Calculated properties

Crystal	System	Functional	Remark	Result
missing O atom with H added, near the boundary of amorphous SiO₂ on amorphous InGaZnO₄ (model 2)	6.6 angstroms inside the InGaZnO₄ (amorphous) from interface 1	HISS	one site in one model; one charge is only metastable; the glass itself may hold the carrier; the passivant doesn't stay bonded at the defect; includes a wider rearrangement of the stack; its depth differs with its charge; the same calculation in HSE06 missed its lab check	transition level above valence band of amorphous InGaZnO4 (+3/+1) 3.58 eV
an O vacancy near the interface of amorphous HfO2 on amorphous InGaZnO4	5.1 Å into the amorphous InGaZnO4 from interface 1, at a site bonded to 2 Ga + 1 In + 1 Zn	HISS	one site in one model; one charge is only metastable; the defect moves or rebonds away from this site; not converged with the cell's size; a lower structure may be missing; the same calculation in HSE06 missed its lab check	transition level above valence band of amorphous InGaZnO4 (+2/+1) 5.16 eV
N-decorated O vacancy near the interface of amorphous Al₂O₃ on amorphous InGaZnO₄	5.1 angstroms inside the Al₂O₃ (amorphous) from interface 2	TASK	one site in one model; includes a wider rearrangement of the stack; an unsure charge correction; the same calculation in HSE06 missed its lab check	transition level above valence band of amorphous InGaZnO4 (+4/+2) 0.92 eV